First-principles data

[r2SCAN on r2SCAN+rVV10 geometries] β-Si3N4 (0001) surface without adsorbates, surface N atom (bonded to 2 Si, and to In of the adsorbate; 0.3 Å below the adsorbate-free surface's top heavy atom; one of 3 alike) beside reacted InMe3 (split into In (on N) and 3 × CH3 (on Si)), surface concentration Γ = 0.67 nm⁻² (remark: the surface is metastable, as it has a lower form; other products may be lower): ground-state q_Bader(N) = -2.04 e, Bader charge on core-ionised N, counting the hole's positive charge = -1.59 e